| Crystal | Symmetry | Functional | Energy of mixing ΔE_mix (reference states: BaSrRuO₄ and BaSrMoO₄, both in space group I4mm) [meV atom⁻¹] |
|---|---|---|---|
| Ba2Sr2MoRuO8 | Amm2 | LDA | -64.15 |